Calculated properties

According to r²SCAN+rVV10, the band of the Hf-N stretch of NH2 bonded to Hf (the higher in wavenumber of 2 such; one mode per cell) at the reacting site after the step N-HfCl2(NH2)* + NH3 → N-HfCl(NH2)2* + HCl (earlier: HfCl4 binds at N-H and loses Cl as HCl, then NH3 replaces the grafted group's Cl with NH2, releasing HCl) on (0001) face of beta-Si₃N₄ carrying 6.0 NH₂ sites and 6.0 NH sites per nm² (1.5 nm² surface cell) (remark: the product may have lower forms) has a mean bond length ⟨r⟩ of the stretching bonds of 2.080 Å and a bond-projected interatomic force constant in Cartesian coordinates of 13.9 eV/Å².

According to ωB97M-V//ωB97X-D3(BJ), gaseous Hf(allyl)(NMe2)3 (name: (allyl)tris(dimethylamido)hafnium) (remark: not checked against measurements) has a vertical ionisation energy (VIE) of 7.27 eV, an adiabatic ionisation energy of 6.69 eV, an adiabatic electron affinity of 0.10 eV and an anion VDE of 0.89 eV.

At the LAK on r²SCAN geometries level, ZnSe (F-43m) with P on 6.25% of the Se sites (1.4×10²¹ cm⁻³) (periodic array of neutral dopants, at the undoped r2SCAN lattice, no spin-orbit coupling) (remark: not checked against measurements; the mass is rough, as the band is strongly mixed) shows a relative band velocity at E_F (doped/undoped, with the dopant-array band-folding correction) of 1.01.

At the HSE06-D3(BJ)//r²SCAN+rVV10 with a CCSD(T) cluster correction level, the reaction O-SiH(NMe2)2* + OH → O-SiH(NMe2)(OH)* + NMe2 (ligand's substitution by a radical; following O-H* + SiH(NMe2)3 → O-SiH(NMe2)2* + HNMe2; the grafted Si is bonded to one O of the surface) on α-cristobalite SiO₂(101) slab with 4.9 single Si–OH groups per square nanometer of surface (cell area 1.63 nm²) (remark: not checked against measurements; an electron probably moves, or a bond changes, on adsorption; the surface has already gained unpaired spins) shows a pre-reaction adsorption energy (negative = energetically favorable) of -1.81 eV.

According to ωB97X-D3(BJ), the transition state of the gas-phase ligand exchange Rh(hfac)(CO)2 + SiH2Cl2 → RhCl(CO)2 + SiH2ClOC(CF3)(CHC(CF3)(O)) (singlet path; hfac: hexafluoroacetylacetonate) has a length of the breaking Rh–O bond of 2.13 Å, an order of the breaking rhodium-oxygen bond from Mayer analysis of 0.25, a length of the breaking Si–Cl bond of 2.36 Å, an order of the breaking silicon-chlorine bond from Mayer analysis of 0.65, a d(Rh–Cl) of the forming bond of 2.38 Å and a Mayer bond index for the forming Rh-Cl bond of 0.54.

According to HSE06, a Bi substitutional on Y (Bi_Y) in YAl₃N₄ (space group Cm, no. 8) (alloy with ordered site occupancies) (remark: spin-orbit coupling matters here, and is left out; the host's gap may be too narrow) has a (2+/1+) charge transition level above the VBM of 1.74 eV, a (2+/1+) charge transition level below the CBM of 1.99 eV, a (1+/0) charge transition level above the VBM of 2.32 eV and a (1+/0) charge transition level below the CBM of 1.41 eV.

At the r2SCAN level, an added fluorine atom in amorphous Ti₃₇Al₂₇C₃₆ (energetically preferred site at half saturation, equilibrated with an ideal F₂ gas reservoir, averaged over cells) (remark: not checked against measurements; a site's energy may be too low, if the glass itself settled; a cell of the glass isn't fully settled; a most stable site has a host atom moved to another place, and a lower one may have been missed; the glass itself settled at a site, which makes this unsure; a learned potential made the glass) shows a common logarithm of the gas pressure p (bar) at 25 °C of -130.2, a common logarithm of the gas pressure p (bar) at 100 °C of -102.3 and a common logarithm of the gas pressure p (bar) at 400 °C of -53.1.

According to HSE06 on r²SCAN+rVV10 geometries, antimony-doped 2H-WS₂ (P63/mmc) at a doping level of 7.7×10²⁰ atoms/cm³ (2.08% S-site substitution) (layered bulk crystal, periodic neutral dopants, pristine r2SCAN+rVV10 cell, no SOC) (remark: not checked against measurements) has a separation above the conduction band edge of the valley at 0.25 of the way from K to H, undoped host of 0.122 eV and a change upon doping in the energy offset from the CBM of the conduction valley at fractional position 0.25 on the path from K to H of 0.047 eV.

According to optB86b-vdW on r²SCAN geometries, K diffusion by exchange with a vacancy in Mo₃Si (space group Pm3̄n, no. 223) (at a Mo lattice site with a paired Mo vacancy, rich limits bounded by the pure elements or by spontaneously forming vacancies, no competing compounds included) (remark: the same calculation in r2SCAN missed its lab check; diffusion in real samples may be far faster) has a diffusion activation energy at the equilibrium vacancy concentration under Mo-rich conditions of 4.09 eV and a diffusion activation energy at the equilibrium vacancy concentration under Si-rich conditions of 3.68 eV.

At the PBEsol on r²SCAN geometries level, Os on Al's site in Ru2Al3 (space group I4/mmm) (the lowest of the inequivalent sites, rich limits set by the pure elements or spontaneous vacancies, ignoring other compounds) (remark: not checked against measurements) shows a solution energy of Os under Ru-rich conditions, relative to bulk Os of 1.46 eV and a solution energy of Os under Al-rich conditions, relative to bulk Os of 2.58 eV.

At the r²SCAN ΔSCF on r²SCAN+rVV10 geometries level, a Co atom (in C12H10Co2O6; bonded to 6 C and Co) of reacted dicobalt hexacarbonyl tert-butylacetylene (rearranged) on bare monoclinic ZrO2(-111) (coverage 0.75 per nm²) (remark: its lab check passed, but had no case like this; its calibration, in a metal, may not carry over; other products may be lower; less sure for a transition metal in a compound) shows an E_B(Co 2p3/2) (adsorbate-free surface E_vac = 0, calibrated to one experimental line) of 786.44 eV.

At the r2SCAN level, Cl in place of Ir at the IrAl(110) / TaN(0001) (WC-type, Ta-terminated) coincidence interface (1 solute per 1.14 nm², 9:16 surface unit cell match, twist angle 5.9°, TaN strain -0.4% and -4.2%) (remark: not checked against measurements; an idealized interface, with no sites tried inside the TaN) shows a min E_seg vs. substitutional solute in bulk IrAl (E_seg < 0: segregation favored) of -1.63 eV.

According to r²SCAN+rVV10, initially bare CoSi2(111), ending in a Si-Co-Si trilayer, after adsorbing 12.8 Cl per nm² (1.10 nm² cell) (remark: a rebuilt layer, which a real surface needn't reach; from a provisional projection) has a pre-modification mean ICOHP of the back bonds to Co that survive, at surface Si that becomes bonded to 1 added Cl of -2.43 eV and an average Si-Co back-bond ICOHP after surface modification (unbroken bonds, surface Si with 1 added Cl) of -1.68 eV.

At the PBEsol + Kubo-Greenwood level, magnesium atoms randomly occupying aluminum lattice sites in Al (space group Fm3̄m, no. 225) (N_defects/N_sites = 12.0/100, static ions, directional average) shows a residual resistivity ρ_0 of 4.4 μΩ-cm and a residual resistivity per unit defect concentration of 0.37 μΩ cm per % of sites.

According to HSE06, the N–N complex (N_O–N_O) in ferroelectric orthorhombic HfO₂ (charge +1, spin 1/2, on the O site with 3 Hf at a mean 2.10 Å and the O site with 3 Hf at a mean 2.10 Å, about C1 symmetry, nucleus: N with 1 N at 1.37 Å and 2 Hf at 2.05 to 2.16 Å, part of the defect and with the most spin) (remark: the electron may be partly the host's own) has an a_iso(¹⁴N) of 20.8 MHz, a ¹⁴N dipolar HFCC A_dip (A∥ = A_iso + 2A_dip) of 28.7 MHz, a C_Q(¹⁴N) of -4.55 MHz, an EFG asymmetry parameter η of 0.26, an atomic spin population (Voronoi partitioning) of 0.569 electrons and a l = 0 projected spin population in the atom's PAW sphere of 0.014 electrons.

At the rev-vdW-DF2 level, the reaction Rh(acac)* → Rh(CH₃C(O)CHC(CH₂)O)* + H* on Rh(100) (acac: acetylacetonate) shows a transition-state C–H bond length for the bond being broken of 1.40 Å, a ν_imag of the transition state (magnitude, slab frozen) of 662 cm^-1, a q_ads(TS), net Bader charge of -0.44 e and a ΔZPE‡ (forward) of -0.10 eV.